Calculated properties

r²SCAN with HSE06 band edges gives Nb at the Ga position in alpha-Ga₂O₃ (R3̄c) (dopant-favourable growth limit, (Δμ_Nb, Δμ_Ga) = (-1.88, -0.17) eV with respect to the elements) (remark: not checked against measurements) a formation energy with Fermi level at valence band top (charge +2) of -6.00 eV and a formation energy with Fermi level in mid gap of -1.37 eV. r²SCAN with HSE06 band edges predicts that Mg at the Ce position in cubic CeO₂ (dopant-favourable growth limit, (Δμ_Mg, Δμ_Ce) = (-4.85, -8.97) eV with respect to the elements) (remark: not checked against measurements) has a formation energy with Fermi level at valence band top (charge +3) of 1.45 eV, a formation energy with Fermi level at valence band top (charge +1) of 2.41 eV, a formation energy with Fermi level at valence band top (charge 0) of 3.60 eV, a formation energy with Fermi level at valence band top (charge -1) of 5.64 eV, a formation energy with Fermi level at valence band top (charge -2) of 6.52 eV and a formation energy with Fermi level in mid gap of 2.89 eV. r²SCAN with HSE06 band edges gives an interstitial Cl atom in hexagonal La₂O₃ (under the most favourable growth conditions for the dopant, Δμ_Cl = -1.87 eV relative to the elemental phase) (remark: a lower state may be missing; the guest may have taken a host atom's site; not checked against measurements) a formation energy with Fermi level at valence band top (charge +2) of 0.30 eV and a formation energy with Fermi level at valence band top (charge 0) of 3.57 eV. r²SCAN with HSE06 band edges + a polaron self-interaction correction predicts that La at the Ga position in GaInZnO₄ (R3m) (dopant-favourable growth limit, (Δμ_La, Δμ_Ga) = (-7.9, -3.76) eV with respect to the elements) (remark: not converged with the cell's size; not checked against measurements) has a formation energy with Fermi level at valence band top (charge +1) of 1.87 eV. r²SCAN+rVV10 with HSE06 band edges predicts that an interstitial Ru atom in 3R-MoS₂ (R3m) (under the most favourable growth conditions for the dopant, Δμ_Ru = 0 eV relative to the elemental phase) (remark: a lower state may be missing; not checked against measurements) has a formation energy with Fermi level at valence band top (charge +2) of 1.41 eV, a formation energy with Fermi level at valence band top (charge +1) of 1.80 eV, a formation energy with Fermi level at valence band top (charge 0) of 2.40 eV, a formation energy with Fermi level at valence band top (charge -1) of 3.53 eV, a formation energy with Fermi level at valence band top (charge -2) of 4.71 eV and a formation energy with Fermi level in mid gap of 2.40 eV. r²SCAN with HSE06 band edges predicts that Li at the Ta position in B-Ta₂O₅ (dopant-favourable growth limit, (Δμ_Li, Δμ_Ta) = (-3.48, -8.07) eV with respect to the elements) (remark: not checked against measurements) has a formation energy with Fermi level at valence band top (charge +2) of 3.94 eV, a formation energy with Fermi level at valence band top (charge +1) of 4.74 eV, a formation energy with Fermi level at valence band top (charge 0) of 6.14 eV, a formation energy with Fermi level at valence band top (charge -1) of 7.79 eV, a formation energy with Fermi level at valence band top (charge -3) of 11.52 eV and a formation energy with Fermi level at valence band top (charge -4) of 13.16 eV. r²SCAN with HSE06 band edges predicts that Zr at the Be position in wurtzite BeO (P6₃mc) (dopant-favourable growth limit, (Δμ_Zr, Δμ_Be) = (-0.15, -0.28) eV with respect to the elements) (remark: not converged with the cell's size; an unsure finite-size correction; not checked against measurements) has a formation energy with Fermi level at valence band top (charge +2) of -4.41 eV, a formation energy with Fermi level at valence band top (charge -4) of 41.76 eV and a formation energy with Fermi level in mid gap of 5.16 eV. r²SCAN with HSE06 band edges predicts that Br at the N position in GaN (dopant-favourable growth limit, (Δμ_Br, Δμ_N) = (-1.31, -1.3) eV with respect to the elements) (remark: not converged with the cell's size; not checked against measurements) has a formation energy with Fermi level at valence band top (charge +2) of -0.42 eV and a formation energy with Fermi level in mid gap of 2.79 eV. r²SCAN with HSE06 band edges + a polaron self-interaction correction gives Sc at the Si position in sinoite (Si₂ON₂) (dopant-favourable growth limit, (Δμ_Sc, Δμ_Si) = (-3.87, -1.6) eV with respect to the elements) (remark: not converged with the cell's size; not checked against measurements) a formation energy with Fermi level at valence band top (charge 0) of 4.31 eV. r²SCAN with HSE06 band edges predicts that Re on Mg's site in MgO (Fm-3m) (in the growth that favours it most, with chemical potentials relative to the elements of 0 eV for Re and -3.48 eV for Mg) (remark: the defect may not keep this charge in a larger cell; an unsure finite-size correction; not checked against measurements) has a formation energy with Fermi level at valence band top (charge +5) of -5.28 eV. r²SCAN with HSE06 band edges predicts that an interstitial W atom in ZrHfO₄ (Cmmm) (under the most favourable growth conditions for the dopant, Δμ_W = 0 eV relative to the elemental phase) (remark: a lower state may be missing; not checked against measurements) has a formation energy with Fermi level at valence band top (charge -3) of 19.82 eV and a formation energy with Fermi level at valence band top (charge -4) of 24.46 eV. r²SCAN with HSE06 band edges gives an interstitial Ni atom in GeSi₃ (P4̄m2) (ordered phase of the alloy, optimal growth conditions for incorporation, Ni chemical potential -1.05 eV relative to its elemental reference) (remark: a lower state may be missing; not checked against measurements) a formation energy with Fermi level at valence band top (charge 0) of 1.93 eV and a formation energy with Fermi level in mid gap of 1.93 eV. r²SCAN with HSE06 band edges + a hydrogenic model with r²SCAN's band mass gives an interstitial Li atom in BN (F4̄3m) (under the most favourable growth conditions for the dopant, Δμ_Li = -0.26 eV relative to the elemental phase) (remark: a lower state may be missing; not checked against measurements) a formation energy with Fermi level at valence band top (charge 0) of 7.51 eV. r²SCAN+rVV10 with HSE06 band edges predicts that Zr on Cd's site in wurtzite CdS (P63mc) (in the growth that favours it most, with chemical potentials relative to the elements of -2.38 eV for Zr and 0 eV for Cd) (remark: not checked against measurements) has a formation energy with Fermi level at valence band top (charge +2) of -1.90 eV and a formation energy with Fermi level in mid gap of 0.33 eV. HSE predicts that Ru on Zr's site in monoclinic ZrO2 (P21/c) (with the pure elements as reservoirs) (remark: not converged with the cell's size; a hybrid suits this metal reservoir poorly; not checked against measurements) has a formation energy with Fermi level at valence band top (charge +3) of 6.32 eV. r²SCAN with HSE06 band edges predicts that Cu at the B position in zinc-blende BP (F4̄3m) (dopant-favourable growth limit, (Δμ_Cu, Δμ_B) = (-0.08, -0.75) eV with respect to the elements) (remark: not checked against measurements) has a formation energy with Fermi level at valence band top (charge +1) of 2.36 eV, a formation energy with Fermi level at valence band top (charge 0) of 2.80 eV and a formation energy with Fermi level at valence band top (charge -2) of 5.44 eV.